DFT results

Al2S6Sr3 (I4/mmm) | DFT (PBEsol) | lowest ω_opt(Γ) (< 0 if imaginary) 49.34 1/cm
Ba2NaIn (Fm-3m) | DFT (PBEsol) | N(E) within ~0.2 eV of EF 1.008 states/eV per atom | ⟨vF⟩ 2.721 10⁵ m/s
AgPt2Ta (P4/mmm) | DFT (PBEsol) | N(E) within ~0.2 eV of EF 0.609 states/eV per atom | ⟨vF⟩ 4.208 10⁵ m/s | ħω_p (directional average) 4.607 eV | intraband plasma frequency ωp (E ∥ ab) 4.672 eV | unscreened plasma frequency along c 4.474 eV | direction-averaged ρλ 11.47 10⁻¹⁶ Ω m²
InLi5O4 (C2/m) | GAM (remark: doubtful: it includes the strain energy of another functional's geometry) | formation energy from the elements -1.48 eV atom⁻¹